Calculated properties

We ran r2SCAN on RhCu6 (R-3m) and found that its optical absorption per unit volume of a small spherical particle in water between 400 and 700 nm is 18 μm²/μm³ and its optical absorption per unit volume of a small spherical particle in water between 700 and 1350 nm is 3.6 μm²/μm³. When Ca4PtZn3 (Pmm2) is calculated with r2SCAN, the Ca 3d partial density of states at the Fermi level per eV per Ca atom is 0.61, the Pt 5d partial density of states at the Fermi level per eV per Pt atom is 0.14 and the Zn 3d partial density of states at the Fermi level per eV per Zn atom is 0.007.